{"compound": "cubic In2O3(100)/orthorhombic GeAsSe(001) junction", "method": "r2SCAN+rVV10", "ideal work of separation (W_sep) [J/m2]": 0.46}
{"compound": "cubic PbSe(100)/cubic RbCl(100) stack", "method": "r2SCAN+rVV10 with HSE06 band edges", "remark": "this method missed its lab check", "conduction-band edge of PbSe above that of RbCl [eV]": -3.10}
{"compound": "BaAu2S4O16", "space_group": "C2/m, #12", "system": "300 K", "method": "r2SCAN meta-GGA", "median group velocity of heat-carrying phonons along the direction of highest thermal conductivity [km s⁻¹]": 1.7, "median relaxation time τ of the heat carriers in the direction of maximum thermal conductivity [ps]": 5.0}
{"compound": "delafossite AlAgO2", "space_group": "R-3m, #166", "system": "Fe substituting for Al", "method": "r2SCAN with HSE06 band edges", "(+1/0) charge transition level above the VBM [eV]": 0.95, "(0/−1) charge transition level below the CBM [eV]": 0.06}
{"compound": "Sr2AuP", "space_group": "P21/m", "method": "HSE06 + spin-orbit coupling", "undoped thermopower at 600 K with ∇T along the direction of best electrical conduction [uV/K]": -748, "undoped thermopower at 900 K with ∇T along the direction of best electrical conduction [uV/K]": -538, "intrinsic thermopower along the second most conductive direction at 600 K [uV/K]": 40, "intrinsic thermopower along the second most conductive direction at 900 K [uV/K]": 102, "intrinsic thermopower along the third most conductive direction at 600 K [uV/K]": 322, "intrinsic thermopower along the third most conductive direction at 900 K [uV/K]": 102}
{"compound": "MnSn2 intermetallic", "space_group": "Fddd, #70", "method": "r2SCAN + spin-orbit coupling", "local orbital moment on Mn for spin quantisation along the a axis [μB]": 0.023, "Mn orbital moment for magnetization along the c axis [μB]": 0.030}
{"compound": "L12 Pt3Pu", "method": "r2SCAN meta-GGA", "V_zz at the Pt nucleus [×10²¹ V/m²]": -14.9, "Pt-site field-gradient asymmetry parameter": 0.00}
{"compound": "TaRhAu", "space_group": "Imm2", "method": "r2SCAN meta-GGA", "V_zz at the Au nucleus [×10²¹ V/m²]": -14.8, "Au-site field-gradient asymmetry parameter": 0.47, "magnitude of e²qQ/h at the Au site [MHz]": 196, "position of the highest-frequency peak in the gold NQR spectrum [MHz]": 102}
{"compound": "K8I3Cl4", "space_group": "C2/m", "method": "r2SCAN+rVV10", "computed energy band gap [eV]": 0.48}
{"compound": "Sc2Ni6B", "space_group": "Fm-3m", "method": "r2SCAN meta-GGA", "bulk modulus K [GPa]": 176}
{"compound": "CaLaNi10", "space_group": "Pmmm", "method": "r2SCAN + spin-orbit coupling", "local orbital moment on La for spin quantisation along the a axis [μB]": -0.008, "m_orb(La) for M ∥ b [μB]": -0.008}
{"compound": "lead plutonium chloride (Pb2PuCl8)", "space_group": "C2/m, #12", "method": "r2SCAN+rVV10 shifted to the HSE06 gap", "refractive index n_b at 589 nm": 2.05, "refractive index at 35° from [001] at a wavelength of 589 nm": 2.07, "refractive index at 589 nm for light polarized at 17° to a": 2.22}
{"compound": "lanthanum iridium indium germanide (La3IrIn3Ge2)", "space_group": "P-62m, #189", "method": "r2SCAN meta-GGA", "magnitude of e²qQ/h at the Ir site [MHz]": 140, "position of the highest-frequency peak in the iridium NQR spectrum [MHz]": 69.9}
{"compound": "Zr5Bi3", "space_group": "P63/mcm", "method": "r2SCAN meta-GGA", "T_C [K]": 89}
{"compound": "GeNbSe4", "space_group": "P21, #4", "method": "r2SCAN+rVV10", "conduction-band mass along the layers [m0]": 0.40, "electron effective mass m_n* (density of states) [m0]": 0.77, "effective conduction band density of states (300 K) [cm⁻³]": 1.7e+19, "energy offset of the second conduction band from the first [eV]": 0.06, "hole effective mass [m0]": 4.7, "in-plane hole mass [m0]": 4.9}
{"compound": "Mg8Au intermetallic", "space_group": "I4/mmm, #139", "method": "r2SCAN meta-GGA", "V_zz at the Au nucleus [×10²¹ V/m²]": 5.86, "Au-site field-gradient asymmetry parameter": 0.00, "magnitude of e²qQ/h at the Au site [MHz]": 77.5, "position of the highest-frequency peak in the gold NQR spectrum [MHz]": 38.8}